DFT results

[r²SCAN] anatase TiO₂ (space group I4₁/amd, No. 141), titanium vacancy defect (VTi), charge -4, atom: Ti with 6 O at 1.80 to 2.17 Å, 2.9 Å from the defect: ground-state partial charge on titanium from Bader analysis = 2.29 e, defect-induced change in the Bader charge on titanium = -0.04 e
[r²SCAN] TiN(001)/monoclinic ZrO₂(010)/TiN(001) capacitor with excess oxygen (5.5 atoms/nm²), Ti atom (bonded to 1 O at 1.76 Å and 5 N at 2.04 to 2.31 Å; bonded to the added O; in the electrode's outer plane) at interstitial O (1.8 Å into the monoclinic ZrO2(010) from the electrode's outer plane) in a stack (remark: one small model of the interface; includes a wider rearrangement of the stack): ground-state atoms-in-molecules (AIM) charge on Ti = 2.04 e